Calculated properties

[r²SCAN+rVV10] cubic holmium monotelluride (100) deposited on cubic cadmium selenide (100): shortest interatomic distance across the interface = 2.97 Å, interfacial dipole = -0.589 eV
[r²SCAN+rVV10 with HSE06 band edges] orthorhombic nickel monosilicide (001)/trigonal CaMg₂As₂ (10-11) stack (remark: this method failed a lab check: a barrier's change between two metals on one substrate): n-type Schottky barrier = 0.898 eV, p-type Schottky barrier = 0.944 eV
[r²SCAN+rVV10 with HSE06 band edges] face-centered cubic gold (100)/tetragonal silver tetrafluoroaurate (101) stack (remark: this method failed a lab check: a barrier's change between two metals on one substrate): n-type Schottky barrier = 0.911 eV, p-type Schottky barrier = 1.39 eV
[r²SCAN+rVV10] I4/mmm Ba3In2O6(001) on Fm-3m BaSe(100): interfacial work of separation = 0.583 J m⁻², shortest interatomic distance across the interface = 2.79 Å, interfacial dipole = -0.633 eV